Sr single atom + V_Se(top) + V_Se(bottom), nearest pair, in free-standing 1T-HfSe$_{2}$ monolayer, at the lowest-energy site by r2SCAN+rVV10 (remark: the spin state depends on the k-mesh) → site-projected moment of Sr (Hirshfeld scheme) 0.01 μB, net magnetic moment (spin) 2 μB
one Sr atom on free-standing monolayer 1T-TiS2 with one S vacancy in the upper face, where it lands from above by r2SCAN+rVV10 (remark: the spin state depends on the k-mesh) → site-projected moment of Sr (Hirshfeld scheme) 0.04 μB, net magnetic moment (spin) 3.76 μB